First-principles data

compound, space group, system, functional, remark, result
melt-quenched TiN interlayer about 10 Å thick between bcc W(110) electrodes, -, "the lowest in energy of 3 small samples, listed from the bottom up, close-packed rows parallel", DFT (r2SCAN), a learned potential made the glass; the film is partly ordered, net Bader charge per unit area of the lower W 5.0 e/nm²; Bader charge per area on the TiN (positive = electron deficit) -6.9 e/nm²; net sheet charge density of the upper W (Bader partitioning) 1.8 e/nm²
"P42/nmc tetragonal Hf₀.₅Zr₀.₅O₂, Al on 18.8% of cation sites, compensating O vacancies on 4.69% of O sites", -, "stress-free, one quasi-random Hf13Zr13Al6O61 cell", DFT-PBEsol, "the same calculation in r2SCAN+rVV10 missed its lab check; the tetragonal cell is distorted, and is tetragonal only on average", energy relative to the polar orthorhombic Pca2_1 phase -65.9 meV per formula unit
gaseous SiF(NHMe), -, name: fluoro(methylamido)silicon, ωB97X-D3(BJ), -, distance between Si and F 1.630 Å; distance between Si and N 1.701 Å; angle F-Si-N 100 degrees
"lutetium-doped GaN, hexagonal BN-like polymorph with planarity enforced, 8.33% cation-site doping", -, "clamped to the wurtzite phase's (0001) plane at +3% biaxial strain, one quasi-random Ga44Lu4N48 cell", r2SCAN+rVV10, -, ECN of Ga 3.4; average bond length of Ga 1.920 Å; ECN of Lu 4.5; average bond length of Lu 2.168 Å; ECN of N 3.3; average bond length of N 1.930 Å
"bare, unpassivated (110) RuAl", -, "intact adsorbed HI, coverage 1.00 per nm²", r2SCAN on r2SCAN+rVV10 geometries, "at best metastable, as a reacted form is lower", Φ_(surface+adsorbate) 4.19 eV
cubic Cu, Fm3̄m, "(5 3 1̄) surface plane, unreconstructed, vicinal to (110)", DFT-PBEsol, not checked against measurements, WF 4.5 eV
tetragonal rutile SnO₂, -, Mo interstitial, hybrid DFT (HSE06), the guest may have taken a host atom's site; this charge state isn't settled, "shortest Mo–O bond length, q = +6 1.74 Å; shortest Mo–O bond length, q = +5 1.83 Å"
wurtzite GaN, -, "pair made of a Ga-site vacancy and a F interstitial, charge +1, spin 3/2, about C3v symmetry, nucleus: N with 3 Ga at 1.92 to 1.93 Å, with the most spin, mean of 3 alike", hybrid DFT (HSE06), a state with opposed spins is lower; the ground state is unsure, p contribution to the site's PAW-sphere spin magnetisation 0.560 electrons
vacuum-separated HfO₂ (010) slab containing 4 cation planes and constructed from the non-centrosymmetric orthorhombic structure (space group Pca2_1), -, "polar axis c, bare", r2SCAN+rVV10, not checked against measurements; it may have no barrier to the lower form; only metastable, "cation layer 1–2 spacing (surface layer = 1, avg. of both sides) 2.243 Å; cation layer 2–3 spacing (surface layer = 1, avg. of both sides) 2.697 Å"
amorphous In-Ga-Zn oxide (In:Ga:Zn = 3:2:1), -, "O atom (bonded to 3 In and 1 Zn; 3.95 Å from the defect) at interstitial H (charge -1; as a hydroxyl; nearest metals Zn at 2.3 Å, In at 2.5 Å, Ga at 2.6 Å, In at 2.8 Å and In at 3.4 Å)", LAK on r2SCAN geometries, "such values missed their lab check; a learned potential made the glass; it may ionize in a larger cell; metals trap two of the electrons, and in HSE06 such forms are almost never as stable as charge +1", ¹⁷O quadrupole coupling C_Q (eQV_zz/h) -1.90 MHz
tetragonal (P42/nmc) Hf0.25Zr0.75O2 with Sc on 6.25% of the cation sites and compensating vacancies on 1.56% of the O sites, -, "stress-free, one quasi-random Zr23Hf7Sc2O63 cell", r2SCAN+rVV10, not checked against measurements, ⟨ε∞⟩ 5.00
amorphous Ga₂O₃, -, "O atom (neighbours Ga at 1.82 Å (which has 4 O), Ga at 1.89 Å (4 O), Ga at 2.11 Å (5 O); 2.31 Å from the defect) at an O vacancy (charge +2; the missing O was bonded to 4 Ga; nearest metals Ga at 2.1 Å, Ga at 2.2 Å, Ga at 2.3 Å, Ga at 2.4 Å and Ga at 3.3 Å)", DFT (r2SCAN), such values missed their lab check; a learned potential made the glass, ¹⁷O quadrupole coupling C_Q (eQV_zz/h) 6.36 MHz; η (EFG) 0.23
"Ag(111) surface carrying 20.8 adsorbed chlorine atoms per nm², with no termination before adsorption", -, 0.86 nm² cell, r2SCAN+rVV10, "a rebuilt layer, which a real surface needn't reach", "average Bader effective charge of introduced Cl bonded to 5 Ag, at least one at a height exceeding 0.6 Å above that Cl -0.58 e; average Cl-Ag bond length for added Cl bonded to 5 Ag (at least one of them more than 0.6 Å above the Cl) 2.758 Å"
gaseous MoBr2(CO)2, -, name: dibromodicarbonylmolybdenum, ωB97M-V//ωB97X-D3(BJ), -, Mo 4d character of the excess-electron orbital in the relaxed anion 48 %; O 2p character of the excess-electron orbital in the relaxed anion 17 %; Br 4p character of the excess-electron orbital in the relaxed anion 17 %; C 2p character of the excess-electron orbital in the relaxed anion 14 %; RMS orbital radius of the additional electron in the relaxed negative ion 2.0 Å
pristine Au(111), -, "ordered monolayer of the phosphonic acid C8H19O3P (R-PO(OH)2 → RPO3* + H2, R = octyl), 3.43 molecules per nm², 1 per cell", r2SCAN+rVV10 on rev-vdW-DF2 geometries, this kind of calculation missed its lab check; such changes were mostly too negative; without the herringbone reconstruction, ΔΦ 0.14 eV
Si₀.₅Ge₀.₅(100) 2×1 with a single F bonded to each dimer atom, -, "etch step (*Si)2GeF2 + HF(g) → (*Si)GeF3 + *SiH (HF breaking the Ge-Si back bond; once the site has reacted with 1 F2), at a site where one Ge atom starts bonded to F at 1.72, F at 1.77, Si at 2.39, Si at 2.40 Å, 1.22 nm² cell", RPBE//r2SCAN+rVV10, r2SCAN+rVV10 missed its lab check on barriers; one random arrangement of the alloy, reaction barrier with respect to the adsorbed reactant 1.79 eV; saddle-point energy relative to the separated reactants 1.76 eV; backward reaction barrier 1.61 eV
dissociative ionization of gaseous GaF₂(OH) into GaF(OH) + F⁺ + 2 e⁻ by electron impact, -, -, B2GP-PLYP-D3(BJ)//ωB97X-D3(BJ), not checked against measurements, reaction threshold energy from thermochemistry at 0 K 22.61 eV
gas-phase dissociation Pd(allyl)H → PdH + allyl, -, -, CCSD(T)//ωB97X-D3(BJ), not checked against measurements, bond cleavage energy at 0 K 2.31 eV
Cu2O, Pn-3m, interstitial Mo, DFT (r2SCAN), this charge state isn't settled, "shortest Mo–O bond length, q = +3 1.91 Å; shortest Mo–O bond length, q = +1 1.89 Å; shortest Mo–O bond length, q = 0 1.86 Å"
cubic Al₃Sc, Pm3̄m, substitutional Cr on the Sc site, RPBE + defect scattering theory, not checked against measurements, "residual resistivity increase per at.% of defects, dilute limit 13.8 μΩ cm per at.%"
bare W(110), -, "tetrakis(dimethylamido)hafnium adsorbed on a full inhibitor layer of 3-hexyne (bound by hexyne → C6H9* + ½ H2; 3.4 per nm²), less one molecule per cell,, 1.48 nm² cell", transition-state theory on optB88-vdW//r2SCAN+rVV10, not checked against measurements; with estimated vibrations, "kB T² d ln k_des/dT for molecular desorption at 250 °C 0.95 eV; log10[k_des,mol (s⁻¹)] at 150 °C 7.8; log10[k_des,mol (s⁻¹)] at 250 °C 10.0; log10[k_des,mol (s⁻¹)] at 350 °C 11.4"
"H_i near the SiO₂/4H-SiC interface, polar (0001) and (000-1) faces", -, "1.1 Å into the amorphous SiO2 from interface 2, the C face, (000-1), of 4H-SiC against SiO2, bonded to 1 O at charge +1, bonded to 1 O at charge -1", hybrid DFT (HSE06), "one site in one model; the H stays a proton, with its electrons on the stack's own atoms; its depth differs with its charge", "total spin moment in charge state -1 0.00 μ_B; d(H–O), shortest bond of the H atom, q = -1 0.960 Å; IAO atomic charge of H for the defect in charge state -1 0.40 e"
bare Mo(110) surface, -, "reaction MoO2Cl2 → MoO2Cl* + Cl* at a full inhibitor layer of methanesulfonic acid (bound by MeSO3H → CH3SO3* + ½ H2; 5.9 per nm²), less one molecule per cell,, 1.54 nm² cell, gas at 10 Pa", transition-state theory on optB88-vdW//r2SCAN+rVV10, "not checked against measurements; its electronic state is in doubt; the inhibitors move aside, over an unknown barrier; the product can fall back, so it assumes a further step that takes 1 s; the reference layer relaxed to a lower form; with estimated vibrations", "log10 of the site-normalized net reaction rate in s⁻¹ at 250 °C, with competing channels neglected -7.8; log10 of the site-normalized net reaction rate in s⁻¹ at 400 °C, with competing channels neglected -9.3; log10 of the site-normalized net reaction rate in s⁻¹ at 550 °C, with competing channels neglected -10.2"
the gas-phase dissociation SnCl4(py)⁻ → SnCl3(py)⁻ (as loosely held pieces) + Cl, -, py: pyridine, ωB97M-V//ωB97X-D3(BJ), not checked against measurements, dissociation energy D_0 1.79 eV
C-type Y₂O₃, -, "pair made of an Y-site vacancy and a H interstitial, charge -2, on the Y site with 6 O at 2.25 to 2.33 Å, atom: O with 3 Y at 2.13 to 2.22 Å, 2.6 Å from the defect", PBEsol ΔSCF on r2SCAN geometries, such values missed their lab check, O 1s XPS chemical shift relative to the defect-free host -1.23 eV
HfF₄ bulk phase, C2/c, etch reaction HfF4(s) + 3 C2H6(g) → HfF(C2H5)3(g) + 3 HF(g), HSE06-D3(BJ)//r2SCAN+rVV10, only r2SCAN+rVV10 has a lab check's verdict, overall reaction energy per atom removed 9.52 eV
interstitial O₂ molecule in a-GaZnO with Ga:Zn = 2:1, -, "at a site beside a void where it rests at charge 0 as a triplet O2 molecule, with O bonded to no metal, and O bonded to no metal, Fermi level at the conduction band minimum, against O2 gas", DD-PBE0, "a learned potential made the glass; not checked against measurements, and a related check on crystals missed; without dispersion; one site in one model", formation energy at charge 0 0.19 eV; formation energy at charge -1 -1.20 eV; formation energy at charge -2 -2.16 eV
fluorite CaF₂, -, substitutional Si on the Ca site, DD-RSH-CAM, the host's gap may be too wide, ε(2+/0) − Ev 9.52 eV; Ec − ε(2+/0) 3.82 eV; ε(0/-) − Ev 10.57 eV; Ec − ε(0/-) 2.78 eV; ε(3-/4-) − Ev 12.17 eV; Ec − ε(3-/4-) 1.17 eV
bixbyite In2O3, Ia-3, "interstitial As, charge +3, no free-carrier scattering, 1e20 defects/cm³", HSE06 (partly with r2SCAN force constants) + T-matrix and Boltzmann transport, "the same calculation in r2SCAN missed its lab check on dopants that give free carriers; the defect's scattering is probably a little low; rough, as an atom is too loosely held to be harmonic", LTC at room temperature with the defect modelled as massless and altering only the interatomic force constants 5.35 W/m-K
"amorphous multicomponent oxide with In, Ga and Zn cations in a mole ratio of 2:2:1", -, "O atom (bonded to 1 In and 2 Ga at 1.80 to 2.17 Å) (the higher in coupling of 2 such), defect-free, quenched sample 3", DFT (r2SCAN), such values missed their lab check; a learned potential made the glass, ¹⁷O quadrupole coupling C_Q (eQV_zz/h) 5.04 MHz; η (EFG) 0.63
electron-attachment-induced OCH₂CF₃ loss from gas-phase ZrCl₃(OCH₂CF₃) giving ZrCl₃⁻, -, -, ωB97M-V//ωB97X-D3(BJ), not checked against measurements; a ground state's spin is unsure, reaction threshold energy from thermochemistry at 0 K 3.53 eV
tetragonal (P42/nmc) ZrO2 with In on 3.12% of the cation sites and Ta on 3.12% of the cation sites, -, "stress-free, one quasi-random Zr30InTaO64 cell", hybrid DFT (HSE06), not checked against measurements, "shortest pseudocubic lattice parameter 5.074 Å; pseudocubic lattice parameter bpc, with apc ≤ bpc ≤ cpc 5.075 Å; longest pseudocubic lattice constant 5.215 Å"